Formula, Symmetry, Theory, Result
tetragonal La9CSb5O4, "P4/n, #85", r2SCAN+rVV10, bulk modulus B 67 GPa
tetragonal Y2Pd3CuSn4, "P-4m2, #115", r2SCAN meta-GGA, unscreened Drude plasma energy 5.15 eV; lowest of the three principal unscreened plasma energies 4.80 eV; lowest-energy plasmon 13.11 eV; plasmonic quality factor −ε_1/ε_2 at 633 nm 0.28; opaque-surface solar absorptance α_sol 41 %; daylight transmission at 10 nm thickness 34 %
rhombohedral RbBa2Mg2F9, "R3m, #160", r2SCAN meta-GGA, rubidium electric field gradient (V_zz) 0.92 ×10²¹ V/m²; asymmetry parameter of the electric field gradient at Rb 0.00; Rb quadrupolar coupling constant C_Q (absolute value) 2.98 MHz; highest Rb NQR frequency 1.49 MHz
C16H18Cs2N4O12V2, P-1, r2SCAN+rVV10, m_e* at 10° from [110] 0.35 m_e; m_e* at 3° from [1−10] 2.1 m_e
tetragonal CrMnPd6, "P4/mmm, #123", r2SCAN meta-GGA, elastic shear modulus 59.5 GPa; elastic modulus (E) 159 GPa; Poisson's ratio σ 0.34; ρ_calc 10.4 g/cm^3; B 164 GPa; universal anisotropic index 1.2
cubic MgPdAuIn, "F-43m, #216", r2SCAN meta-GGA, unscreened Drude plasma energy 8.03 eV; lowest-energy plasmon 11.14 eV; plasmonic quality factor −ε_1/ε_2 at 633 nm 1.3; opaque-surface solar absorptance α_sol 25 %; daylight transmission at 10 nm thickness 45 %; avg. Im ε_inter for λ from 800 to 2500 nm 16
tetragonal FeCo4Ga3, "P4/mmm, #123", r2SCAN meta-GGA, mean atomic volume 11.6 Å3/atom
Y2PtAl6Si4, R-3m, r2SCAN meta-GGA, Fermi-level DOS projected onto Y 4d orbitals (per eV per Y atom) 0.42; Fermi-level DOS projected onto Pt 5d orbitals (per eV per Pt atom) 0.076; Fermi-level DOS projected onto Al 3p orbitals (per eV per Al atom) 0.13; Fermi-level DOS projected onto Si 3p orbitals (per eV per Si atom) 0.12
RbGeClF2, P21/m, r2SCAN+rVV10, 4p-projected electron count per Rb site in the occupied bands 6.0; occupied Rb 4p band centre relative to the VBM -9.25 eV; 4s-projected electron count per Ge site in the occupied bands 1.6; occupied Ge 4s band centre relative to the VBM -4.69 eV; 4p-projected electron count per Ge site in the occupied bands 1.2; occupied Ge 4p band centre relative to the VBM -3.31 eV
Ti5Ni2Ge, I4/mcm, r2SCAN meta-GGA, interband contribution to ε_2 at 0.5 eV 77; interband contribution to ε_2 at 0.75 eV 55; interband contribution to ε_2 at 1 eV 54; interband contribution to ε_2 at 1.25 eV 34; interband contribution to ε_2 at 1.5 eV 22; interband contribution to ε_2 at 2 eV 19
tetragonal CrMn5Fe2, "I4/mmm, #139", r2SCAN meta-GGA, (ρλ)_max (worst transport axis) 26.5 ×10⁻¹⁶ Ω m²; current spin polarization 14 %
orthorhombic Ti5MoIr6, "Immm, #71", r2SCAN meta-GGA, (ρλ)_max (worst transport axis) 30.4 ×10⁻¹⁶ Ω m²
hexagonal Ca2Pd3Ag, "P63/mmc, #194", r2SCAN meta-GGA, density of states at the Fermi level 0.39 per eV per atom
tetragonal La2Ir5AlB2, "P4/mbm, #127", r2SCAN meta-GGA, ΔH_f -0.63 eV atom⁻¹
monoclinic CsCdPO4, "P21, #4", r2SCAN meta-GGA, average Bader volume of Cs 35.8 Å^3; average Bader volume of Cd 17.2 Å^3; average Bader volume of P 2.9 Å^3; average Bader volume of O 16.9 Å^3
orthorhombic KHgP3O9, "P212121, #19", r2SCAN meta-GGA, ΔE(VB1–VB2) 0.00 eV